Si [P3̄1m] by r2SCAN → net moment 0.00 μB per atom
LiCoP [P4/nmm] by r2SCAN → volume 13.1 Å³ per atom
beta-Li3N [P63/mmc] by HSE06 → calculated band gap 2.28 eV [experiment: Li3N (P6/mmm): band gap 2.2 eV (300 K)]
Sc₂GeTe₄ [R3̄m] by HSE06 → calculated least direct gap 1.53 eV, calculated band gap with spin-orbit coupling 1.13 eV
La₂IrTe [R3̄m] by r2SCAN+rVV10 → energy of formation -1.29 eV per atom
(100) Sc₅Rh₂ surface [C2/c] by r2SCAN → surface energy 1.41 J/m²
GaSBr [R3m] by HSE06+D3 → energy of formation -0.86 eV per atom
Cu5PdGe5O14(CO4) [P1] by r2SCAN+U → largest atomic moment 0.70 μB, magnetisation 0.00 T, lead of parallel spins over the best other order -20 meV per magnetic atom
(001) SrHgCd₂GeS₆ surface [Cc] by r2SCAN → surface energy 0.43 J/m²
(112̄) CdSe₃I₂ surface [P1̄] by r2SCAN → surface energy 0.09 J/m²
Al₃O₃(PO₄) [R3m], (112̄0) surface plane by r2SCAN → surface energy 2.38 J/m²
BaY₂Hf₄Te₁₂ [C2/m] by r2SCAN → volume 36.4 Å³ per atom
Th₂Ru₂In [P4/mbm] by PBEsol → bulk modulus 124 GPa
Ta3Mo2Si2N8 [P63/mmc] by r2SCAN → energy of formation -1.03 eV per atom
stannite Cu₂CdSiTe₄ by HSEsol → net moment 0.00 μB per atom
Be₄Nb₄N₇ [P6₃/m] by r2SCAN → bulk modulus 274 GPa
(111) NbS surface [P4/nmm] by r2SCAN+rVV10 → work function 3.90 eV
Zr₁₃Nb₃N₁₆ [Pm3̄m] by PBEsol → net moment 0.00 μB per atom
Ga(OH)₂F [P2₁/c] by HSE06 → net moment 0.00 μB per atom
Ni₄FeO₅ [I4/m] by r2SCAN+U → calculated band gap 2.22 eV
Na2ZrO3 [Fddd] by HSE06 → calculated band gap 6.10 eV
(011̄1) Ca₉Y₂O₁₂ surface [P3̄m1] by r2SCAN → surface energy 0.82 J/m²
Cu₂CdO₄ [I4₁/amd] by r2SCAN → volume 12.2 Å³ per atom
AcCu₃ [R3̄m] by r2SCAN+rVV10 → density 8.85 g/cm³, energy above competing phases 25 meV/atom, cohesive energy 4.17 eV/atom, states at Fermi level 0.59 per eV per atom